{"compound": "Gd2OSe2", "space_group": "Pnma, no. 62", "system": "evaluated at temperature T = 600 K", "method": "r2SCAN", "lattice thermal conductivity κL [W/(m·K)]": 1.5, "isotopically pure lattice thermal conductivity [W/(m·K)]": 1.5, "phonon thermal conductivity for a grain size of 100 nm [W/(m·K)]": 1.2, "lattice thermal diffusivity [mm²/s]": 0.83, "CV [MJ/(m³ K)]": 1.78, "anharmonic phonon line width in % of frequency (heat-capacity-weighted average)": 3.3}
{"compound": "MgZnTe2", "space_group": "Pmn2_1, no. 31", "system": "evaluated at temperature T = 300 K", "method": "r2SCAN+rVV10", "lattice thermal conductivity κL [W/(m·K)]": 11, "isotopically pure lattice thermal conductivity [W/(m·K)]": 11, "phonon thermal conductivity for a grain size of 100 nm [W/(m·K)]": 4.3, "lattice thermal diffusivity [mm²/s]": 8.5, "CV [MJ/(m³ K)]": 1.28, "anharmonic phonon line width in % of frequency (heat-capacity-weighted average)": 1.0}
{"compound": "Sr2InAlO5", "space_group": "Cmc2_1, no. 36", "system": "evaluated at temperature T = 300 K", "method": "r2SCAN", "lattice contribution to the thermal conductivity parallel to a [W/(m·K)]": 8.3, "κph ∥ b [W/(m·K)]": 2.5, "κL along c [W/(m·K)]": 3.2}
{"compound": "Na3CoO2", "space_group": "P42/mnm", "system": "at 300 K", "method": "r2SCAN", "lattice contribution to the thermal conductivity parallel to a [W/(m·K)]": 2.1, "κph ∥ b [W/(m·K)]": 2.1, "κL along c [W/(m·K)]": 2.4}
{"compound": "AlGeTe", "space_group": "R-3m", "system": "at 300 K", "method": "r2SCAN+rVV10", "lattice contribution to the thermal conductivity parallel to a [W/(m·K)]": 28, "κph ∥ b [W/(m·K)]": 28, "κL along c [W/(m·K)]": 2.0}
{"compound": "Ca4OCl6", "space_group": "P63mc", "system": "at 300 K", "method": "r2SCAN", "lattice thermal conductivity κL [W/(m·K)]": 1.0, "isotopically pure lattice thermal conductivity [W/(m·K)]": 1.0, "phonon thermal conductivity for a grain size of 100 nm [W/(m·K)]": 0.93, "lattice thermal diffusivity [mm²/s]": 0.59, "CV [MJ/(m³ K)]": 1.73, "anharmonic phonon line width in % of frequency (heat-capacity-weighted average)": 4.8}
{"compound": "Cs2MgH4", "space_group": "I4/mmm", "system": "at 300 K", "method": "r2SCAN", "lattice thermal conductivity κL [W/(m·K)]": 4.8, "isotopically pure lattice thermal conductivity [W/(m·K)]": 4.9, "phonon thermal conductivity for a grain size of 100 nm [W/(m·K)]": 3.2, "lattice thermal diffusivity [mm²/s]": 3.6, "CV [MJ/(m³ K)]": 1.33, "anharmonic phonon line width in % of frequency (heat-capacity-weighted average)": 5.3}
{"compound": "X2-Y2SiO5", "system": "evaluated at temperature T = 300 K", "method": "r2SCAN", "lattice thermal conductivity κL [W/(m·K)]": 3.7, "isotopically pure lattice thermal conductivity [W/(m·K)]": 3.7, "phonon thermal conductivity for a grain size of 100 nm [W/(m·K)]": 2.7, "lattice thermal diffusivity [mm²/s]": 1.7, "CV [MJ/(m³ K)]": 2.23, "anharmonic phonon line width in % of frequency (heat-capacity-weighted average)": 1.8, "measured": "thermal conductivity = 4.4 W/(m K) (monoclinic C2/c, single crystal, 303 K, undoped)"}
{"compound": "YMnS3", "space_group": "Pnma, no. 62", "system": "evaluated at temperature T = 600 K", "method": "r2SCAN", "lattice thermal conductivity κL [W/(m·K)]": 1.0, "isotopically pure lattice thermal conductivity [W/(m·K)]": 1.0, "phonon thermal conductivity for a grain size of 100 nm [W/(m·K)]": 0.95, "lattice thermal diffusivity [mm²/s]": 0.50, "CV [MJ/(m³ K)]": 2.07, "anharmonic phonon line width in % of frequency (heat-capacity-weighted average)": 7.0}
{"compound": "PbCu3V2O8Cl2", "space_group": "Ibam, no. 72", "system": "evaluated at temperature T = 300 K", "method": "r2SCAN", "lattice thermal conductivity κL [W/(m·K)]": 1.5, "isotopically pure lattice thermal conductivity [W/(m·K)]": 1.5, "phonon thermal conductivity for a grain size of 100 nm [W/(m·K)]": 1.4, "lattice thermal diffusivity [mm²/s]": 0.66, "CV [MJ/(m³ K)]": 2.27, "anharmonic phonon line width in % of frequency (heat-capacity-weighted average)": 3.4}
{"compound": "SrGeOSe2", "space_group": "P2_12_12_1, no. 19", "system": "evaluated at temperature T = 300 K", "method": "r2SCAN", "lattice thermal conductivity κL [W/(m·K)]": 1.0, "isotopically pure lattice thermal conductivity [W/(m·K)]": 1.1, "phonon thermal conductivity for a grain size of 100 nm [W/(m·K)]": 0.85, "lattice thermal diffusivity [mm²/s]": 0.71, "CV [MJ/(m³ K)]": 1.47, "anharmonic phonon line width in % of frequency (heat-capacity-weighted average)": 2.4}
{"compound": "Y3WO6(BO3)", "space_group": "P6_3, no. 173", "system": "evaluated at temperature T = 300 K", "method": "r2SCAN", "lattice contribution to the thermal conductivity parallel to a [W/(m·K)]": 2.1, "κph ∥ b [W/(m·K)]": 2.1, "κL along c [W/(m·K)]": 3.2}
{"compound": "SrMn(PO4)2", "space_group": "P-3, no. 147", "system": "evaluated at temperature T = 600 K", "method": "r2SCAN+U", "lattice contribution to the thermal conductivity parallel to a [W/(m·K)]": 2.0, "κph ∥ b [W/(m·K)]": 2.0, "κL along c [W/(m·K)]": 1.2}
{"compound": "RbPrS2", "space_group": "R-3m, no. 166", "system": "evaluated at temperature T = 600 K", "method": "r2SCAN+rVV10", "lattice contribution to the thermal conductivity parallel to a [W/(m·K)]": 2.0, "κph ∥ b [W/(m·K)]": 2.0, "κL along c [W/(m·K)]": 1.2}
{"compound": "CoSbS", "space_group": "P213", "system": "at 300 K", "method": "r2SCAN", "lattice thermal conductivity κL [W/(m·K)]": 15, "isotopically pure lattice thermal conductivity [W/(m·K)]": 15, "phonon thermal conductivity for a grain size of 100 nm [W/(m·K)]": 7.6, "lattice thermal diffusivity [mm²/s]": 6.5, "CV [MJ/(m³ K)]": 2.25, "anharmonic phonon line width in % of frequency (heat-capacity-weighted average)": 0.37, "measured": "CoSbS (phase not stated): thermal conductivity = 9.6 W/(m K) (298 K)"}
{"compound": "CsGdCdTe3", "space_group": "Cmcm, no. 63", "system": "evaluated at temperature T = 300 K", "method": "r2SCAN+rVV10", "lattice contribution to the thermal conductivity parallel to a [W/(m·K)]": 1.5, "κph ∥ b [W/(m·K)]": 0.45, "κL along c [W/(m·K)]": 1.0}